r²SCAN predicts that interstitial S in V3B2 [P4/mbm] (remark: with one B atom pushed out of its site, with the framework broken) has a binding energy Eb of one inserted S atom of -3.19 eV.
r²SCAN predicts that a (013)-oriented surface of orthorhombic W13Ti3 [#38] has a specific surface energy of 3.6 J/m2.
r²SCAN+rVV10 predicts that tetragonal Ru2KSb2 [#139] has a density ρ of 6.90 g/cc, an E_compound − E_competing phases of 132 meV per atom, a cohesive energy Ec of 4.16 eV atom⁻¹ and a total DOS at the Fermi energy of 0.48 per eV per atom.
HSE predicts that orthorhombic VNiLiO4 [#74] has a maximum atomic magnetic moment μ_max of 1.70 Bohr magnetons, a μ0M of 0.00 T and an energy by which FM order is favored over the best competing order of -2 meV per magnetic atom.
r²SCAN predicts that orthorhombic Hg2PdK3 [#71] has a total magnetic moment per atom of 0.0 μB/atom.
r²SCAN gives the (111) surface of ZrHg3 [Pm-3m] (remark: on (111), O next to Zr, H to Hg and Zr) an energy barrier for H2O dissociation from the molecularly adsorbed state (r²SCAN) of 0.66 eV, a H2O dissociation TS energy (r2SCAN) of -0.293 eV and an EFS(H2O dissociation, adjacent fragments, r²SCAN) of -1.52 eV.
r²SCAN predicts that arsenopyrite-type RuSbTe has a formation energy from the elements of -0.4 eV atom⁻¹.
r²SCANh predicts that tetragonal ordered CaGe0.9375Si0.0625N2 [#82] has a calculated energy gap of 4.2 eV.
the study of a defect (r²SCAN+rVV10, along one configuration coordinate) gives the Cu_Cd defect in cubic ordered Mg0.25Cd0.75Te [#215] a full width at half-maximum (FWHM) of the defect-related PL band at 300 K of 0.24 eV and a Huang–Rhys parameter S of the defect center of 11.2.
r²SCAN+rVV10 predicts that orthorhombic Hf5Sb3 [#62] has a calculated energy gap of 0.0 eV.
r²SCAN predicts that Sn2O3 [R-3] has a density ρ of 5.34 g/cc, an E_compound − E_competing phases of 62 meV per atom and a cohesive energy Ec of 4.63 eV atom⁻¹.
PET-OMATPES, in a cluster expansion on structures that the potential relaxed and DFT didn't gives orthorhombic Al2Fe3Si4 [#63] (pair: Al Si) a critical temperature for disordering predicted by a machine-learned interatomic potential's cluster expansion of 1500 K, an antisite fraction at 1000 K from an MLIP-based cluster expansion of 14.3 % and an energy of ordering from the cluster expansion of a machine-learned force field of 65 meV per atom.
When CuGaTe2 (I-42d) is measured, the band gap is 1.2 eV (chalcopyrite, 300 K). DD-RSH-CAM with spin-orbit coupling predicts that chalcopyrite CuGaTe2 [I-42d] has a calculated energy gap of 1.5 eV.
r²SCAN+rVV10 gives rhombohedral CrAgSe2 [#160] a formation energy from the elements of -0.6 eV atom⁻¹.
r²SCAN (on a learned potential's structures, which DFT didn't relax again where its forces were small, with any size correction from that potential's own relaxations) predicts that ilmenite-type TiZnO3 [#148] has an activation energy for oxygen migration by the vacancy mechanism along the most favourable path of 0.77 eV.
HSE06, of the electrons alone, at long wavelengths gives rhombohedral ScBi3O6 [#148] a real part of the refractive index of 2.220 and a birefringence Δn of 0.075.
r²SCAN gives a (121)-oriented surface of monoclinic Al6CoFe5 [#10] a specific surface energy of 1.9 J/m2.
GGA-PBEsol predicts that tetragonal Ir2Er3Li [#123] has a volume per atom of 21 Å³ per atom.
HSE gives tetragonal SnBe16Zn15Te32 [#119] a calculated energy gap of 1.6 eV.
r²SCAN+U gives NiAsO3 [P1] (remark: with most of the surface rearranged) an equilibrium crystal shape (ECS) flatness of 1.21.
r²SCAN gives a (111)-oriented surface of cubic Ni21Sb2P6 [#225] (spin polarization neglected) a work function φ of 4.8 eV.
r²SCAN+U (on a learned potential's structures, which DFT didn't relax again where its forces were small, with any size correction from that potential's own relaxations) predicts that triclinic NiCu3Cs2F10 [#2] (remark: here with no correction for the supercell's size) has a 3D percolation barrier for vacancy-mediated F migration of 0.841 eV.
r²SCAN gives tetragonal Ga3Cu12Ge [#123] a volume per atom of 12 Å³ per atom.
r²SCAN predicts that hexagonal InSc2Te [#194] has a total magnetic moment per atom of 0.0 μB/atom.